First-principles data

Na₃Bi (space group Fm3̄m) | r²SCAN | calculated density: 4.20 g cm⁻³ | energy relative to the most stable decomposition products: 18 meV atom⁻¹ | atomisation energy per atom: 1.87 eV atom⁻¹; vs lab value: Na3Bi (P63/mmc): density = 3.7 g/cm³ (X-ray density)
NaScZrS₄ (space group P2₁/m) | r²SCAN | average volume per atom: 22.8 Å^3/atom
As2TeSe2 (space group Cmc21) | r2SCAN+rVV10 | calculated energy band gap: 1.37 eV; vs lab value: As2TeSe2 (amorphous): optical gap = 1.01 eV (optical absorption edge)
Ho₃SbS₆ (space group R3) | HSE06 (remark: 4f levels left out) | calculated Eg (direct): 2.71 eV
ScZrGe2 (space group Amm2) | PBE | ΔEf: -0.82 eV atom⁻¹
PbMgF6 (space group R3) | r2SCAN+rVV10 | ΔEf: -2.68 eV atom⁻¹
FeVSbO₆ (space group P4₂nm) | r²SCAN | net spin moment: 0.00 μ_B/atom
SrN (space group Cmce) | r²SCAN | calculated Eg (direct): 0.81 eV
rock-salt ZrN (space group Fm-3m) | r2SCAN+rVV10 | net spin moment: 0.00 μ_B/atom
PdAl2 (space group Fm-3m) | r²SCAN | calculated density: 5.18 g cm⁻³ | energy relative to the most stable decomposition products: 39 meV atom⁻¹ | atomisation energy per atom: 4.39 eV atom⁻¹ | DOS at EF: 0.37 per eV per atom
Mn3Ir8Al5 (space group Pm-3m) | r²SCAN | net spin moment: 0.00 μ_B/atom
NaLaHf₂S₆ (space group C2/m) | HSE06 | calculated energy band gap: 2.82 eV